Relaxed structures from a DFT study of Ta on C's site in SiC (P63mc); 4H polytype, quasi-cubic (k) C site, Ta relaxed off the site, like an interstitial beside a vacancy

They can include metastable forms, forms that only their symmetry keeps from distorting, and reference structures, such as a clean host or a free molecule. Many lattices were held, and may come from another functional.

A supercell with the defect (35 C, 36 Si and 1 Ta atoms, charge +3), relaxed in r2SCAN:
72
Lattice="9.228 0 0 4.614 7.9917 0 0 0 10.0714" pbc="T T T"
Si 4.62 2.66 0
Ta 8.112 0.642 1.418
C 3.042 0.019 1.868
C 1.605 2.712 1.877
C 4.616 2.662 1.884
C 7.689 2.675 1.894
C 3.068 5.245 1.878
C 6.118 5.345 1.867
C 9.224 5.33 1.878
C 10.754 7.987 1.893
Si 3.093 1.781 2.531
Si 4.618 4.421 2.532
Si 10.759 4.443 2.528
Si 7.679 4.495 2.533
Si 9.174 7.085 2.533
Si 6.04 7.168 2.459
Si 6.067 1.825 2.612
Si 9.439 2.002 2.77
Si 12.216 6.807 2.772
C 3.075 1.785 4.415
C 4.606 4.436 4.415
C 10.76 4.444 4.413
C 7.68 4.45 4.405
C 6.112 7.126 4.369
C 9.214 7.107 4.405
C 6.153 1.775 4.455
C 9.244 1.825 4.552
C 12.27 7.065 4.553
Si 3.058 0.003 5.007
Si 6.141 5.342 5.008
Si 9.222 5.331 5.037
Si -0.001 0.001 5.057
Si 1.579 2.698 5.098
Si 4.604 2.67 5.06
Si 7.676 2.698 5.079
Si 3.068 5.275 5.099
Si 10.729 7.987 5.079
C 1.562 2.682 6.948
C 4.617 2.662 6.935
C 3.073 5.298 6.948
C 6.17 5.32 6.886
C 9.232 5.325 6.915
C 4.634 7.98 6.938
C 7.705 7.98 6.885
C 7.694 2.666 6.952
C 10.766 7.987 6.952
Si 1.588 0.901 7.486
Si 4.609 0.888 7.534
Si 7.703 0.881 7.51
Si 6.149 3.556 7.534
Si 9.244 3.56 7.542
Si 4.628 6.166 7.487
Si 7.695 6.213 7.53
Si 10.767 6.197 7.542
Si 3.094 3.542 7.586
C 1.642 0.917 9.36
C 4.611 0.895 9.431
C 7.701 0.883 9.431
C 6.144 3.55 9.431
C 9.254 3.559 9.438
C 4.641 6.111 9.361
C 7.698 6.211 9.434
C 10.773 6.19 9.438
C 3.09 3.544 9.469
Si 4.863 7.848 9.746
Si 7.695 2.765 9.979
Si 10.681 7.937 9.98
Si 1.555 2.665 10.06
Si 3.084 5.313 10.06
Si 6.175 5.306 10.057
Si 9.228 5.328 10.063
Si 7.72 7.981 10.058

A supercell with the defect (127 C, 128 Si and 1 Ta atoms, charge +3), relaxed in r2SCAN:
256
Lattice="12.304 0 0 6.152 10.6556 0 0 0 20.1428" pbc="T T T"
Ta 11.186 0.644 1.419
C 3.031 0.029 1.865
C 6.145 0.001 1.886
C 1.618 2.744 1.88
C 4.628 2.666 1.882
C 7.673 2.674 1.884
C 10.769 2.676 1.894
C 3.085 5.321 1.881
C 6.157 5.313 1.883
C 9.225 5.333 1.887
C 12.307 5.336 1.887
C 4.585 7.879 1.88
C 7.646 8.015 1.868
C 10.746 8.002 1.88
C 13.836 7.982 1.888
C 15.368 10.653 1.892
Si 3.11 1.795 2.53
Si 6.139 1.776 2.533
Si 4.619 4.437 2.529
Si 7.686 4.454 2.533
Si 10.773 4.491 2.547
Si 13.868 4.494 2.536
Si 6.156 7.065 2.531
Si 9.207 7.131 2.522
Si 12.282 7.116 2.529
Si 15.347 7.053 2.536
Si 13.798 9.735 2.549
Si 7.59 9.827 2.471
Si 10.732 9.771 2.524
Si 9.132 1.835 2.613
Si 12.53 2.006 2.766
Si 16.831 9.452 2.769
C 3.07 1.793 4.42
C 6.149 1.782 4.419
C 4.611 4.444 4.417
C 7.686 4.443 4.419
C 10.756 4.455 4.423
C 13.84 4.454 4.425
C 6.137 7.104 4.42
C 9.208 7.121 4.407
C 12.29 7.114 4.415
C 15.37 7.101 4.426
C 7.643 9.796 4.382
C 10.742 9.779 4.408
C 13.825 9.772 4.424
C 9.224 1.782 4.455
C 12.317 1.831 4.55
C 16.879 9.731 4.551
Si 3.053 0.013 5.037
Si 7.669 8.006 5.037
Si 10.748 8.003 5.046
Si 6.127 0.007 5.053
Si 9.185 -0.001 5.102
Si 12.295 0.006 5.089
Si 1.576 2.705 5.123
Si 4.613 2.672 5.056
Si 7.667 2.678 5.075
Si 10.747 2.703 5.102
Si 3.077 5.327 5.064
Si 6.145 5.325 5.057
Si 9.211 5.347 5.053
Si 12.3 5.343 5.059
Si 4.599 7.938 5.124
Si 13.828 7.988 5.059
C 3.059 0.005 6.919
C 6.14 0.003 6.928
C 4.609 2.668 6.934
C 7.681 2.669 6.942
C 6.146 5.329 6.934
C 9.219 5.336 6.928
C 12.298 5.333 6.933
C 15.377 5.329 6.94
C 7.678 8.004 6.919
C 10.756 7.998 6.923
C 13.834 7.994 6.933
C 9.21 0.006 6.958
C 12.291 0.007 6.951
C 1.545 2.678 6.972
C 10.752 2.676 6.958
C 4.606 7.977 6.973
Si 1.533 0.891 7.58
Si 4.601 0.89 7.563
Si 7.671 0.893 7.581
Si 10.752 0.895 7.585
Si 3.082 3.559 7.59
Si 6.144 3.555 7.575
Si 9.213 3.564 7.581
Si 12.298 3.563 7.584
Si 4.61 6.204 7.59
Si 7.681 6.223 7.563
Si 10.757 6.223 7.565
Si 13.837 6.217 7.572
Si 6.146 8.88 7.581
Si 9.218 8.884 7.559
Si 12.293 8.882 7.565
Si 15.366 8.877 7.584
C 4.607 0.887 9.45
C 7.685 6.218 9.45
C 10.761 6.216 9.45
C 9.222 8.88 9.446
C 12.299 8.879 9.45
C 1.533 0.887 9.46
C 7.681 0.889 9.461
C 10.759 0.889 9.463
C 3.076 3.553 9.467
C 6.148 3.551 9.458
C 9.22 3.554 9.461
C 12.299 3.553 9.463
C 4.611 6.21 9.467
C 13.839 6.215 9.456
C 6.147 8.879 9.46
C 15.373 8.879 9.463
Si 6.146 -0.001 10.077
Si 9.221 0.001 10.083
Si 12.301 0 10.081
Si 4.613 2.662 10.081
Si 7.685 2.665 10.083
Si 10.761 2.667 10.083
Si 13.84 2.665 10.081
Si 6.152 5.326 10.081
Si 9.224 5.331 10.077
Si 12.3 5.331 10.079
Si 15.377 5.327 10.086
Si 7.689 7.992 10.076
Si 10.762 7.992 10.071
Si 13.836 7.991 10.079
Si 16.915 7.99 10.082
Si 9.226 10.654 10.076
C 9.229 -0.001 11.965
C 1.54 2.663 11.963
C 4.618 2.662 11.963
C 7.692 2.663 11.966
C 10.767 2.663 11.965
C 3.078 5.327 11.964
C 6.156 5.325 11.963
C 9.23 5.326 11.96
C 12.304 5.328 11.961
C 4.615 7.99 11.964
C 7.693 7.989 11.959
C 10.768 7.99 11.954
C 13.842 7.991 11.961
C 6.154 10.654 11.963
C 9.232 10.653 11.958
C 12.306 10.654 11.96
Si 3.082 1.775 12.582
Si 6.155 1.774 12.587
Si 9.231 1.775 12.587
Si 12.308 1.776 12.583
Si 4.618 4.439 12.587
Si 7.694 4.439 12.587
Si 10.769 4.44 12.585
Si 13.845 4.442 12.584
Si 6.157 7.101 12.582
Si 9.235 7.102 12.58
Si 12.306 7.104 12.584
Si 15.38 7.102 12.584
Si 7.696 9.765 12.579
Si 10.772 9.764 12.58
Si 13.845 9.766 12.585
Si 16.921 9.766 12.583
C 3.087 1.774 14.476
C 6.161 1.773 14.482
C 9.237 1.774 14.485
C 12.314 1.774 14.48
C 4.622 4.438 14.482
C 7.699 4.438 14.482
C 10.776 4.437 14.483
C 13.85 4.443 14.476
C 6.162 7.1 14.476
C 9.244 7.098 14.472
C 12.312 7.102 14.479
C 15.384 7.1 14.476
C 7.704 9.762 14.473
C 10.781 9.761 14.471
C 13.852 9.765 14.483
C 16.928 9.764 14.48
Si 1.55 2.669 15.075
Si 4.623 2.662 15.093
Si 7.695 2.663 15.09
Si 10.775 2.661 15.086
Si 3.083 5.325 15.092
Si 6.16 5.324 15.093
Si 9.237 5.325 15.09
Si 12.313 5.328 15.091
Si 4.617 7.981 15.076
Si 7.708 7.981 15.074
Si 10.776 7.988 15.091
Si 13.848 7.987 15.091
Si 6.167 10.649 15.071
Si 9.248 10.648 15.074
Si 12.312 10.651 15.09
Si 15.389 10.651 15.086
C 1.553 2.674 16.966
C 4.625 2.659 16.988
C 7.698 2.66 16.988
C 10.78 2.659 16.998
C 3.084 5.324 16.988
C 6.162 5.322 16.989
C 9.242 5.322 16.985
C 12.314 5.328 16.986
C 4.614 7.974 16.967
C 7.717 7.972 16.962
C 10.778 7.986 16.987
C 13.848 7.985 16.987
C 6.181 10.639 16.985
C 9.259 10.643 16.962
C 12.317 10.648 16.985
C 15.393 10.648 16.998
Si 1.594 0.902 17.533
Si 6.168 8.823 17.534
Si 4.632 0.884 17.603
Si 7.689 0.887 17.591
Si 10.787 0.876 17.556
Si 6.157 3.548 17.61
Si 3.092 3.552 17.606
Si 9.228 3.553 17.592
Si 12.325 3.558 17.588
Si 4.621 6.201 17.606
Si 7.702 6.202 17.603
Si 10.775 6.212 17.61
Si 13.851 6.21 17.61
Si 9.242 8.871 17.597
Si 12.312 8.873 17.61
Si 15.386 8.858 17.589
C 1.639 0.92 19.421
C 6.174 8.772 19.423
C 4.636 0.887 19.507
C 7.671 0.894 19.502
C 10.767 0.886 19.498
C 6.157 3.546 19.513
C 3.087 3.55 19.509
C 9.211 3.564 19.503
C 12.327 3.565 19.501
C 4.619 6.202 19.51
C 7.7 6.195 19.507
C 10.771 6.212 19.514
C 13.85 6.209 19.514
C 15.38 8.849 19.502
C 9.231 8.876 19.505
C 12.309 8.874 19.515
Si 6.399 10.512 19.814
Si 10.766 2.777 20.047
Si 15.283 10.598 20.045
Si 1.561 2.677 20.122
Si 4.624 2.661 20.134
Si 7.682 2.668 20.134
Si 3.083 5.322 20.135
Si 6.159 5.319 20.135
Si 9.233 5.341 20.139
Si 12.314 5.347 20.137
Si 4.614 7.962 20.122
Si 7.716 7.952 20.123
Si 10.769 7.99 20.133
Si 13.83 7.972 20.137
Si 12.295 10.644 20.137
Si 9.274 10.653 20.12

A supercell with the defect (35 C, 36 Si and 1 Ta atoms, charge +3), relaxed in HSE06 with r2SCAN's correction to the forces for the k-mesh:
72
Lattice="9.2062 0 0 4.6031 7.9728 0 0 0 10.0483" pbc="T T T"
Si 4.604 2.653 0.003
Ta 8.085 0.644 1.417
C 3.03 0.02 1.866
C 1.599 2.705 1.875
C 4.604 2.656 1.882
C 7.675 2.664 1.895
C 3.06 5.235 1.876
C 6.101 5.335 1.865
C 9.201 5.317 1.875
C 10.734 7.966 1.894
Si 3.086 1.78 2.528
Si 4.608 4.413 2.528
Si 10.735 4.436 2.524
Si 7.662 4.486 2.53
Si 9.153 7.071 2.53
Si 6.02 7.157 2.452
Si 6.053 1.824 2.612
Si 9.419 1.996 2.77
Si 12.194 6.793 2.773
C 3.072 1.788 4.407
C 6.143 1.778 4.45
C 4.599 4.432 4.407
C 7.667 4.446 4.397
C 10.739 4.44 4.404
C 6.1 7.118 4.356
C 9.196 7.098 4.397
C 9.226 1.828 4.548
C 12.246 7.055 4.55
Si 3.051 0.007 4.996
Si 9.206 0.006 5.049
Si 6.127 5.335 4.996
Si 9.201 5.323 5.027
Si 6.101 -0.001 5.073
Si 1.577 2.697 5.09
Si 4.593 2.668 5.052
Si 7.659 2.697 5.073
Si 3.061 5.266 5.091
C 1.559 2.677 6.936
C 4.605 2.657 6.922
C 7.676 2.659 6.942
C 3.065 5.285 6.937
C 6.155 5.308 6.871
C 9.209 5.314 6.901
C 4.625 7.961 6.927
C 7.687 7.961 6.87
C 10.741 7.969 6.943
Si 1.582 0.897 7.471
Si 4.594 0.885 7.52
Si 7.684 0.875 7.498
Si 6.131 3.546 7.52
Si 9.22 3.55 7.527
Si 4.615 6.149 7.472
Si 7.673 6.196 7.514
Si 10.739 6.18 7.528
Si 3.083 3.532 7.573
C 1.632 0.911 9.34
C 4.623 6.091 9.341
C 4.593 0.89 9.412
C 7.683 0.871 9.418
C 6.121 3.536 9.412
C 9.225 3.547 9.419
C 7.672 6.192 9.414
C 10.74 6.17 9.419
C 3.075 3.531 9.451
Si 4.85 7.827 9.729
Si 1.547 2.657 10.04
Si 7.672 2.757 9.957
Si 3.073 5.3 10.04
Si 6.156 5.292 10.036
Si 9.201 5.314 10.042
Si 10.65 7.916 9.957
Si 7.697 7.962 10.037

A supercell with the defect (35 C, 36 Si and 1 Ta atoms, charge +3), relaxed in PBEsol with r2SCAN's correction to the forces for the k-mesh:
72
Lattice="9.2371 0 0 4.6185 7.9995 0 0 0 10.0796" pbc="T T T"
Si 4.62 2.661 0.004
Ta 8.106 0.647 1.419
C 3.037 0.018 1.873
C 1.606 2.715 1.878
C 4.621 2.663 1.888
C 7.704 2.673 1.902
C 3.071 5.248 1.879
C 9.232 5.335 1.879
C 6.121 5.355 1.872
C 10.77 7.992 1.9
Si 3.097 1.784 2.535
Si 4.625 4.427 2.535
Si 7.687 4.503 2.538
Si 10.769 4.451 2.532
Si 9.182 7.095 2.537
Si 6.019 7.193 2.45
Si 6.076 1.827 2.622
Si 9.449 2.004 2.78
Si 12.241 6.813 2.784
C 3.082 1.795 4.42
C 4.615 4.448 4.421
C 7.692 4.463 4.411
C 10.775 4.456 4.416
C 6.118 7.144 4.366
C 9.227 7.123 4.411
C 6.164 1.785 4.466
C 9.256 1.835 4.568
C 12.286 7.08 4.569
Si 3.058 0.008 5.008
Si 9.232 5.342 5.042
Si 6.147 5.356 5.009
Si 6.121 0.001 5.089
Si 9.237 0.007 5.065
Si 1.583 2.707 5.105
Si 4.609 2.678 5.067
Si 7.684 2.708 5.09
Si 3.071 5.282 5.107
C 4.621 2.665 6.944
C 6.178 5.326 6.891
C 9.24 5.332 6.922
C 7.713 7.987 6.889
C 1.564 2.686 6.959
C 7.701 2.669 6.966
C 3.075 5.302 6.959
C 4.64 7.987 6.95
C 10.777 7.995 6.966
Si 1.587 0.899 7.493
Si 4.609 0.887 7.543
Si 7.711 0.878 7.523
Si 6.152 3.559 7.544
Si 4.631 6.17 7.493
Si 7.699 6.217 7.537
Si 3.094 3.543 7.598
Si 9.251 3.562 7.551
Si 10.775 6.201 7.551
C 1.64 0.915 9.368
C 4.609 0.893 9.442
C 7.71 0.874 9.447
C 6.142 3.546 9.442
C 9.258 3.559 9.448
C 4.639 6.105 9.368
C 7.698 6.212 9.442
C 10.777 6.189 9.448
C 3.086 3.542 9.482
Si 4.871 7.848 9.766
Si 7.701 2.765 9.99
Si 10.688 7.941 9.99
Si 1.552 2.664 10.072
Si 3.084 5.317 10.071
Si 6.179 5.308 10.07
Si 9.232 5.331 10.073
Si 7.724 7.986 10.071
